{"formula": "BaRuSi", "sg": "P4/nmm", "xc": "r2SCAN", "colour CIELAB (L*)": 64, "colour CIELAB (a*)": -1, "colour CIELAB (b*)": -5, "colour CIELAB (C*)": 5}
{"formula": "Ti2NbAl5", "sg": "I4/mmm, No. 139", "xc": "r2SCAN", "colour CIELAB (L*)": 78, "colour CIELAB (a*)": 2, "colour CIELAB (b*)": 3, "colour CIELAB (C*)": 4}
{"formula": "BaRh2Sn", "sg": "Pmmn, No. 59", "xc": "r2SCAN", "colour CIELAB (L*)": 75, "colour CIELAB (a*)": 4, "colour CIELAB (b*)": -4, "colour CIELAB (C*)": 5}
{"formula": "thorium diarsenide", "sg": "P4/nmm, No. 129", "xc": "r2SCAN", "colour CIELAB (L*)": 64, "colour CIELAB (a*)": 7, "colour CIELAB (b*)": -10, "colour CIELAB (C*)": 12}
{"formula": "Y6IrAg5", "sg": "Cmmm, No. 65", "xc": "r2SCAN", "colour CIELAB (L*)": 71, "colour CIELAB (a*)": 3, "colour CIELAB (b*)": 11, "colour CIELAB (C*)": 11}
{"formula": "Ca2Pd4AlGe3", "sg": "P-4m2, No. 115", "xc": "r2SCAN", "colour CIELAB (L*)": 86, "colour CIELAB (a*)": -5, "colour CIELAB (b*)": 12, "colour CIELAB (C*)": 13}
{"formula": "Y6PdP2Se3", "sg": "C2/m, No. 12", "xc": "r2SCAN", "colour CIELAB (L*)": 54, "colour CIELAB (a*)": 1, "colour CIELAB (b*)": -7, "colour CIELAB (C*)": 7}
{"formula": "CaAg2Ge", "sg": "Cm", "xc": "r2SCAN", "colour CIELAB (L*)": 77, "colour CIELAB (a*)": 2, "colour CIELAB (b*)": 1, "colour CIELAB (C*)": 2}